r2SCAN+rVV10 predicts that a 5-atom Bi cluster on hydroxylated α-Al2O3(0001), with 15.3 bridging OH per nm² (unreacted with the surface) (remark: this method missed its lab check; the flat form isn't level) has an energy of the heaped or upright form less the flat-lying form of -0.86 eV. harmonic transition-state theory on RPBE//rev-vdW-DF2 gives the reaction (CH3)2NNH2* → N(CH3)2* + NH2* on Ru(0001) precovered with 2.9 CH2CHCH2 per nm² (1.02 nm² cell) (remark: may be too fast, as any rise to the separated fragments isn't counted; the reactant is unbound in this method, so this means little) a log10 of the forward rate constant in s⁻¹ (200 °C) of 7.8, a log10 of the forward rate constant in s⁻¹ (300 °C) of 8.7 and a log10 of the forward rate constant in s⁻¹ (400 °C) of 9.4. r2SCAN molecular dynamics predicts that the Ga primary knock-on atom (PKA) in cubic GaSb in F-43m, #216 (individual trajectory, 144-atom cell, T = 0 K, struck atom bound to 4 Sb atoms and given 14.3 eV of kinetic energy, directed about 3° from [100] and 53° from the direction of a bonding partner, Sb atom 4.7 Å forward along the recoil axis at a lateral offset of 2.0 Å) has a number of vacant Ga sites left of 1, a number of vacant Sb sites left of 0.00, a number of atoms left out of place (interstitial, shifted or on another element's site) of 1, a number of atoms that took a like atom's site of 1 and a final distance of the struck atom from its site of 6.0 Å. HSE06 on r2SCAN+rVV10 geometries predicts that t-phase ZrO2 (P42/nmc) with 6.25% K (cation-site basis) and 4.69% compensating O vacancies (O-site basis) (fully relaxed, single Zr30K2O61 SQS) (remark: the same calculation in r2SCAN+rVV10 missed its lab check; a more distorted form of the stress-free polar phase is lower; the tetragonal cell is distorted, and is tetragonal only on average; nearer to cubic than to tetragonal) has an energy relative to the polar Pca21 phase of -64.4 meV per formula unit. transition-state theory with Eckart tunneling on PW6B95-D3(BJ)//ωB97X-D3(BJ) gives RhCl3 + (CH3)2NNH2 → Rh(CH3N(CH3)NH)Cl2 + HCl (protonolysis, gas phase) (remark: the same calculation in ωB97M-V missed its lab check on rates; in ωB97M-V at 300 °C it's limited by collisions, so only an upper bound; a ground state's spin is unsure; overstated, as the saddle lies below the reactants) a log10 of the rate constant in cm³ molecule⁻¹ s⁻¹ (100 °C, high-pressure limit) of -9.5, a log10 of the rate constant in cm³ molecule⁻¹ s⁻¹ (200 °C, high-pressure limit) of -9.4, a log10 of the rate constant in cm³ molecule⁻¹ s⁻¹ (300 °C, high-pressure limit) of -9.4 and a log10 of the rate constant in cm³ molecule⁻¹ s⁻¹ (400 °C, high-pressure limit) of -9.4. r2SCAN molecular dynamics gives the recoil ejection of F from the surface of F/Al(111) at a coverage of 29.0 atoms/nm² (0.83 nm² slab at 0 K, outermost F launched along the outward normal, 2 bonds to substrate Al) (remark: not checked against measurements) an outward kinetic energy left to the F once it has escaped (estimated after a recoil of 11.44 eV) of 1.68 eV. PBE0-D3(BJ)/SMD//B3LYP-D4 predicts that the aqueous oxidation of the Si-H bond of Si(SiH3)2F-H (a cluster model of silicon) by H2O2 with F⁻ (3 further explicit waters, etchant at 1 mol/L, its parts already together, multistep oxidation) (remark: this method missed its lab check; the change with temperature is unreliable) has a log10 of the Eyring rate per bond in s⁻¹ (80 °C, 1 mol/L of preassociated etchant) of 2.2. r2SCAN+rVV10 gives the reaction O-Ni(C5H5)* + H2O → O-Ni(OH)* + CpH (co-reactant's ligand exchange; following O-H* + NiCp2 → O-Ni(C5H5)* + CpH; the grafted Ni is bonded to one O of the surface) on α-cristobalite SiO2(101) with 4.9 Q3 silanols (single Si-OH) per nm² (1.63 nm² supercell) (remark: not checked against measurements) an adsorption energy before reaction (negative if bound) of -0.84 eV, a reaction energy (from the separated reactants to the separated products) of 0.71 eV, a reaction energy (from the separated reactants to the adsorbed products, before desorption) of -0.04 eV and a desorption energy of the gaseous product of 0.75 eV. rev-vdW-DF2 gives CH3C(CH3)NCCH3(a) → CH3C(CH3)N(a) + CH3C(a) at the Al-terminated NiAl(100) surface (remark: not checked against measurements) a reaction energy (each species adsorbed separately) of -0.93 eV. RPBE//r2SCAN+rVV10 gives the reaction HCl(g) → HCl(surface, split or whole) on 4H-SiC(000-1), with one H on each top C atom, after adsorbing 4.1 HCl per nm² (0.98 nm² cell) (remark: r2SCAN+rVV10 missed its lab check on metals; a rebuilt layer, which a real surface needn't reach; on the hexagonally stacked one of this polytype's two terraces) a mean reaction energy (from zero up to this coverage) of -0.21 eV and a mean reaction energy (from 3.1 per nm² up to this coverage) of -0.07 eV. HISS predicts that complex of one oxygen vacancy and 2 hydrogen atoms near the a-La2O3/a-HfO2 interface (a-HfO2 side of interface 1, d = 0.5 Å) (remark: one site in one model; the glass itself may hold the carrier; the same calculation in HSE06 missed its lab check) has a transition level above valence band of amorphous La2O3 (0/-2) of 4.87 eV. LAK on r2SCAN geometries gives a hydroxyl's H at interstitial H (charge +1) in amorphous InGaZnO4 (remark: such values missed their lab check, which had only other elements; a learned potential made the glass; some sites aren't minima in HSE06; some sites include a lasting rearrangement of the glass) a size of the quadrupole coupling C_Q of ²H (mean over the 12 sites where its O is bonded to 1 In and 2 Zn) of 0.240 MHz. DFT-HSE06 predicts that C on As's site next to a vacancy of As in zinc-blende GaAs in F-43m (net spin 1 μB at charge -1 and 0 μB at charge -2) (remark: one charge is never the lowest (negative U); the pair isn't bound at some charges; such energies were too low in their lab check) has a vertical photoionization energy (electron release from charge -2) of 0.90 eV and a vertical emission energy if radiative (hole capture at charge -2) of 0.45 eV. r2SCAN on r2SCAN+rVV10 geometries gives a C atom (in C2H6ClSi; bonded to 3 H and Si; one of 2 alike) of reacted SiMe3Cl (split into C2H6ClSi (on C) and CH3 (on C)) on (2×1)-reconstructed bare diamond(100) surface with unbuckled dimers (coverage = 0.99/nm2) (remark: other products may be lower) a Bader charge of C (ground state) of -0.82 e, a Bader charge of C (with the core hole, counting its charge) of -1.41 e, an adsorbate's gain of Bader electrons with the core hole (which overstates the charge transfer) of 0.18 and a range of the initial-state C 1s shifts over the like atoms (highest less lowest) of 0.06 eV. HSE06 on r2SCAN geometries predicts that Zn2SnO4 (P4122) with Ti on 12.5% of the Zn sites (3.1×10²¹ cm⁻³) (periodic array of neutral dopants, site beside 6 O, at the undoped r2SCAN lattice, no spin-orbit coupling) (remark: this method missed its lab check) has an optical effective mass along c (undoped host with as many electrons in rigid bands) of 0.556 m_e and an optical effective mass perpendicular to c (undoped host with as many electrons in rigid bands) of 0.573 m_e. DFT-PBEsol predicts that layered hexagonal (held flat) GaN with In on 16.7% of the cation sites (clamped to the wurtzite phase's (0001) plane at +1% biaxial strain, one quasi-random Ga40In8N48 cell) (remark: not checked against measurements) has an energy relative to the wurtzite film of 481.8 meV per formula unit. DFT-r2SCAN gives one oxygen atom introduced into the amorphous Ti38B25N37 structure (in one cell, at the highest saddle of the easiest endless path, with nearby atoms B 1.49, B 1.69, B 1.73, Ti 2.04, Ti 2.61 Å away, without zero-point energy) (remark: not checked against measurements; for H in metallic glasses such barriers are mostly above the measured ones; a learned potential made the glass) an activation energy of permeation (per atom, from triplet O2 gas) of -1.03 eV. r2SCAN+rVV10 predicts that a shorted capacitor of polar (Pca21) HfO2 (111) between Ru(0001) electrodes (6 cation planes thick, hcp Ru strained to fit the film, abrupt single-domain model, polarization counted from cubic fluorite, polarized from bottom to top, with one O vacancy just above cation plane 4 from the bottom (by its place in the cubic fluorite), on a site that is fourfold in the bulk, one per 45 Å², neutral cell) (remark: not checked against measurements) has a distance from the emptied site to the nearest O (after relaxation) of 2.43 Å and a distance from the emptied site to the nearest Hf (after relaxation) of 2.11 Å. r2SCAN+rVV10 predicts that the etch step (*Si)(*SiH)2Si• + CH2F2(g) → (*Si)(*SiH)2SiF + CH2F(g) (the dangling bond taking F from CH2F2) on slab of Si(110) whose top-layer atoms are each capped with one H (cell area 1.25 nm²) has a length of the new Si-F bond in the product of 1.62 Å. binary-encounter-Bethe (BEB) theory on G0W0 levels//ωB97X-D3(BJ) gives gaseous MnMe(CO)3 (name: tricarbonyl(methyl)manganese) (remark: not checked against measurements; a ground state's spin is unsure) a total electron-impact ionization cross section at 70 eV of 16.2 Å², a total electron-impact ionization cross section at 100 eV of 16.5 Å², a total electron-impact ionization cross section at 200 eV of 14.1 Å², a total electron-impact ionization cross section at 500 eV of 8.87 Å² and a total electron-impact ionization cross section at 1000 eV of 5.54 Å². TASK on r2SCAN geometries gives Tl-doped Si3Ge (P-4m2, 1.5×10²¹ cm⁻³, 4.17% of Si sites substituted) (ordered alloy host, neutral dopants in a periodic supercell, site with 2 Si and 2 Ge neighbors, lattice fixed at undoped r2SCAN values, C_2v site, without spin-orbit coupling) (remark: not checked against measurements; another form is close in energy, and other methods may prefer it) a dopant scattering potential for holes (rms matrix element times cell volume, between states 0.81 Å⁻¹ apart and 0.34 eV from the band edge) of 200 eV Å³. DFT-r2SCAN predicts that W at the Ir(111)/α-Al2O3(0001) coincidence interface with Al-terminated α-Al2O3 (1 solute per 0.77 nm², 3:1 surface unit cell match, twist angle 30°, Al2O3 strain -1.1% and -1.1%) (remark: not checked against measurements; an idealized interface, with no sites tried inside the Al2O3; the cell's two interfaces act on each other across the thin layer) has a segregation energy from a substitutional site in bulk Ir (negative if bound) (most stable site) of -0.40 eV. ωB97M-V/C-PCM//B3LYP-D4 with no outer waters and a literature proton hydration energy gives the ionization of the monoanion [Mn(C2H5O7P2)(H2O)4]⁻ to the dianion [Mn(C2H4O7P2)(H2O)4]²⁻ and H⁺ in aqueous media (ligand, in any protonation state: 1-hydroxyethane-1,1-diphosphonate) (remark: the same calculation in ωB97M-V/SMD missed its lab check) a pKa at 25 °C of 12.1. HISS + one-dimensional multiphonon theory with HSE06 coupling gives the (H_i–Zn_Ga) defect complex in β-Ga2O3 (gallium site having 4 oxygen neighbours, mean distance 1.84 Å, excess of spin-up over spin-down worth 1 μB at charge +1 and 0 μB at charge 0) (remark: the host also self-traps holes; such values missed their lab check badly, and real capture can be far faster) a direct multiphonon capture cross-section at 300 K (hole capture at charge 0) of 9.1e-15 cm². r2SCAN+rVV10 gives a gain peak (mostly the N-H stretch of NH bonded to C and two W) in the infrared difference spectrum (after less before, reacting groups only, field normal to the surface, 20 cm-1 line width) of the step aniline → NHPh* + H* (aniline dissociates at a bond to H) on uncovered (110) face of tungsten (1.1 nm² surface cell) (remark: not checked against measurements; the product may have lower forms) an infrared intensity gained (per cell, as that of one line of the same height) of 3.4 km/mol. LAK with a full core hole on r2SCAN geometries predicts that an O atom (neighbours Ga at 1.86 Å (which has 4 O), In at 2.05 Å (5 O), In at 2.16 Å (5 O)) in amorphous In-Ga-Zn-O (In:Ga:Zn = 1:4:1) (pristine structure from quench run 7, 1 eV line broadening, absolute energy scale set by the measured peak of ZnO) (remark: such values missed their lab check; a learned potential made the glass) has an onset of the O K-edge absorption (where the cross-section reaches 0.25 Mb) of 531.83 eV, a centroid of the O K-edge absorption (over 528 to 548 eV) of 538.50 eV, a peak energy of the O K-edge absorption (1st of 4 peaks) of 532.8 eV, a peak energy of the O K-edge absorption (2nd of 4 peaks) of 534.8 eV, a peak energy of the O K-edge absorption (3rd of 4 peaks) of 536.7 eV and a peak energy of the O K-edge absorption (4th of 4 peaks) of 546.8 eV. DFT-r2SCAN gives Si on the Ti sublattice at the Σ5 symmetric tilt grain boundary with (210) boundary plane and [001] tilt axis in rock-salt TiN (one impurity atom per 0.80 nm²) (remark: not checked against measurements; the solute relaxes over 1 Å off that site) a segregation energy from a substitutional site in bulk TiN (negative if bound) (most stable site) of -0.93 eV. r2SCAN+rVV10 on r2SCAN geometries predicts that cleavage through a sheet of interstitial Li in the (10-10) plane of GaN in P63mc (wurtzite structure, 1.51 Li per nm² or 1 per 4 primitive cells of the plane, neutral cell, cut between atomic planes 1.84 Å apart, with Ga and N outermost on both sides) (remark: not checked against measurements) has a change in the rigid work of separation per Li atom (from the pure crystal's) of -2.48 eV, a peak traction (in rigid separation, estimated at r2SCAN's peak opening) of 34.7 GPa and a relative change in the peak traction (from the pure crystal's, estimated at r2SCAN's peak opening) of -9.9 %. RPBE//r2SCAN+rVV10 gives the etch step (*Ge)(*GeH)2Ge(OCH3) + H2O(g) → (*Ge)(*GeH)Ge(OCH3)(OH) + *GeH2 (H2O breaking the Ge-Ge chain bond) on slab of Ge(110) whose top-layer atoms are each capped with one H (cell area 1.36 nm²) (remark: not checked against measurements) an adsorption energy before reaction (negative if bound) of 0.06 eV and a reaction energy (from the separated reactants to the product) of 1.68 eV. RPBE//rev-vdW-DF2 gives the reaction Mo((CH3)3CN)2(N(CH3)2)2* → Mo((CH3)3CN)2(CH3NCH2)(N(CH3)2)* + H* on Si-terminated tetragonal MoSi2(112) precovered with 4.8 H per nm² (supercell area of 1.65 nm²) (remark: the barrier may be far too high, as the path may not begin at the reactant's lowest pose; the surface itself rearranges; the layer rearranges into a higher form than its reference, and a lower one may exist) an energy of the transition state relative to the gas-phase reactant of 2.29 eV and an energy of the transition state less that on the clean surface, both relative to the gas of 0.24 eV. rev-vdW-DF2 predicts that fluorine interstitial in the subsurface region of RuAl(100) (Al-terminated) (7 F* per cell, areal density 9.8 nm⁻², weakest-binding one moved to its minimum-energy site 2.15–4.3 Å under the surface, other F* staying adsorbed) (remark: this method missed its lab check on pure metals) has an energy relative to F on the surface of 4.98 eV. optB88-vdW//rev-vdW-DF2 predicts that the reaction SiHCl3* → SiHCl2* + Cl* on Ni/Si-terminated NiSi(111) precovered with 2.6 PF3 per nm² (1.16 nm² cell) (remark: the same calculation in rev-vdW-DF2 missed its lab check on clean surfaces' barriers; the layer rearranges into a higher form than its reference, and a lower one may exist; the saddle is mainly another motion than the bond's breaking) has an activation barrier from the adsorbed reactant of 0.74 eV, a reverse activation barrier from the separately adsorbed products of 2.10 eV and an energy of the transition state relative to the gas-phase reactant of 0.23 eV.